Calculated properties

[DFT-r2SCAN] TiW2Al (Fm-3m): theoretical density = 11.87 g/cm³, energy relative to competing phases = 462 meV/atom, cohesive energy of the solid = 5.82 eV/atom, density of states at the Fermi level = 1.45 per eV per atom
[DFT-r2SCAN] triclinic HoTi2Al (P-1): theoretical density = 6.01 g/cm³, energy relative to competing phases = 58 meV/atom, density of states at the Fermi level = 0.60 per eV per atom
[DFT-r2SCAN] cubic Mg2CoCu3 (P-43m): theoretical density = 5.92 g/cm³, cohesive energy of the solid = 3.36 eV/atom, density of states at the Fermi level = 0.456 per eV per atom
[DFT-r2SCAN] tetragonal Ti5Mn4 (I4/mmm), no spin: theoretical density = 6.24 g/cm³, cohesive energy of the solid = 4.08 eV/atom, density of states at the Fermi level = 0.961 per eV per atom